Calculated properties

At the DD-r²SCAN level, Ti in an interstitial position in monoclinic HfO2 (net spin moment: 1 μB for charge +3, 0 μB for charge +2) (remark: the spin is unsure; a lower electronic state was found) shows a ΔQ (+3/+2) of 2.93 amu^½ Å and a peak atomic displacement for the +3/+2 charge-state pair of 0.18 Å.